{"compound": "AgC₂N₂H₄S", "space_group": "P1̄, No. 2", "method": "r²SCAN+rVV10", "energy separation between the two highest valence bands [eV]": 0.20}